{"compound": "Th2Cu7Ga3", "space_group": "P2/m", "system": "(100) surface", "method": "r2SCAN", "surface formation energy [J/m²]": 1.6}
{"compound": "Ti4ScN4 (310) surface", "space_group": "I4/m", "method": "r2SCAN", "surface formation energy [J/m²]": 1.6}
{"compound": "IrFe5 (101) surface", "space_group": "Cmmm", "method": "r2SCAN", "surface formation energy [J/m²]": 2.6}
{"compound": "Ni2La2Te (10-11) surface", "space_group": "P-6m2", "system": "non-spin-polarized", "method": "r2SCAN+rVV10", "surface formation energy [J/m²]": 1.0}
{"compound": "NdFe4Co", "space_group": "P-6m2", "system": "(11-21) surface", "method": "r2SCAN", "surface formation energy [J/m²]": 1.9}
{"compound": "Ta2CdN3 (10-11) surface", "space_group": "P63/mcm", "method": "r2SCAN", "remark": "perhaps lowered by a distortion", "surface formation energy [J/m²]": 0.7}
{"compound": "Cu2TeSe2 (10-1) surface", "space_group": "C2/m", "method": "PBEsol", "remark": "perhaps lowered by a distortion", "surface formation energy [J/m²]": 0.1}
{"compound": "Ga6AgCa (100) surface", "space_group": "P4/mmm", "method": "r2SCAN", "surface formation energy [J/m²]": 0.7}
{"compound": "AlTcHf2 (211) surface", "space_group": "Fm-3m", "method": "r2SCAN", "surface formation energy [J/m²]": 2.2}
{"compound": "CuTi2 (105) surface", "space_group": "I4/mmm", "method": "r2SCAN", "surface formation energy [J/m²]": 2.2}
{"compound": "BN", "space_group": "Fmm2", "system": "(010) surface", "method": "r2SCAN+rVV10", "surface formation energy [J/m²]": 0.2}
{"compound": "PbS2", "space_group": "P-3m1", "system": "(11-21) surface", "method": "r2SCAN+rVV10", "surface formation energy [J/m²]": 0.3}